When a surface Al atom (bonded to 3 N, and to N of the adsorbate; 0.1 Å above the adsorbate-free surface's top heavy atom) beside intact adsorbed SiMe3(NHSiMe3) on bare AlN(10-10) (coverage 0.59 per nm²) is calculated with r2SCAN ΔSCF on r2SCAN+rVV10 geometries (remark: its lab check passed, but had no case like this; its calibration, in a metal, may not carry over; at best metastable, as a reacted form is lower), the Al 2p3/2 core ionization energy (relative to the vacuum level of the surface with no adsorbate, calibrated using one experimental peak) is 77.97 eV. We ran r²SCAN on an O atom (bonded to 3 Ga; 2.78 Å from the defect) at an O vacancy (charge 0; the missing O was bonded to 3 Ga; nearest metals Ga at 1.4 Å, Ga at 1.6 Å, Ga at 2.3 Å, Ga at 3.1 Å and Ga at 3.6 Å) in amorphous Ga2O3 (remark: not checked against measurements; a learned potential made the glass; with the core hole its sign may differ) and found that its initial-state contribution to the O 1s binding energy shift from the average over O atoms in the defect-free film is -0.02 eV and its initial-state oxygen 1s core-electron binding energy minus that of the same atom without the defect is 0.13 eV. We ran r2SCAN+rVV10 on one CO2 molecule in non-crystalline TiSi2O6 (at one cell's bottleneck, in a ring of 3 Ti, 3 Si and 6 O atoms, centred 2.28 Å from the nearest atom of the undisturbed glass, closest contact O to O 2.58 Å, at the transition state) (remark: a learned potential made the glass; for the intact gas, which may also react with the glass) and found that its sum of the net Bader charges of the molecule's atoms is -0.05 e, its internuclear distance of the longest bond in the molecule is 1.170 Å, its Δr_max of the host atoms is 0.47 Å and its ΔE_strain of the amorphous host is 0.44 eV. When Al(CH3)2Cl(ads) → Al(CH3)2(ads) + Cl(ads) on Al3Ta(110) (Al termination, Al precoverage 17.2 nm⁻²) (lateral cell area: 1.4 nm²) is calculated with harmonic transition-state theory on r2SCAN+rVV10//rev-vdW-DF2 (remark: the same calculation in rev-vdW-DF2 missed its lab check on clean surfaces' barriers), the log10(kf/s⁻¹) at 200 °C is 9.9, the log10(kf/s⁻¹) at 300 °C is 10.3, the log10(kf/s⁻¹) at 400 °C is 10.5, the log10 of the reverse rate constant in s⁻¹ at 300 °C, per site at unit coverages is 8.9 and the log10 of the fraction of gas-phase collisions with the surface that lead to reaction at 300 °C is -0.1. We ran r²SCAN on titanium segregated at the Ir(111)∥TiN(001) coincidence interface (solute coverage 1 atom per 1.02 nm², 16:11 coincidence cell, 4.3° rotation, TiN strained 3.6% and 0.3%) (remark: not checked against measurements; an idealized interface, with no sites tried inside the TiN) and found that its E_seg,min (from a bulk Ir substitutional site, negative if bound) is -0.18 eV. We ran HSE06 ΔSCF on r2SCAN geometries on the chlorine-beryllium pair (Cl(C)–Be(Si)) in 4H-silicon carbide (4H polytype, charge +1, on the C site with 4 Si at 1.89 Å and the Si site with 4 C at 1.89 to 1.90 Å, atom: Cl with 1 Be at 2.25 Å and 3 Si at 2.25 to 2.30 Å, part of the defect) (remark: such values missed their lab check, which had only other elements) and found that its Cl 2p XPS chemical shift vs. Cl on the C site (q = +3) is -1.05 eV. We ran r²SCAN on Bi on Ge's site next to S on Ge's site in diamond-cubic Ge (Fd-3m) (in its lowest form at each charge) and found that its minimum principal component of the elastic dipole tensor, charge state -1, Fermi level at the valence band maximum (positive for expansion) is 3.0 eV, its intermediate principal double-force moment of the defect (elastic dipole, positive = expansive), charge -1, Fermi level at the top of the valence band is 5.7 eV and its largest elastic dipole eigenvalue at charge -1, Fermi energy at the valence-band maximum (positive if the lattice expands) is 14.5 eV. When the band of the symmetric C-H stretch of CH2 bonded to C and Zn (one mode per cell) at the reacting site after the step O-SiMe3* + ZnEt2 → O-ZnEt* + SiMe3Et (earlier: SiMe3(NMe2) binds at O-H and loses NMe2 as HNMe2) on α-cristobalite SiO2(101) with 4.9 single silanols per nm² (1.6 nm² cell) is calculated with GGA-PBEsol (remark: the product may have lower forms), the average bond length for the stretching mode is 1.109 Å.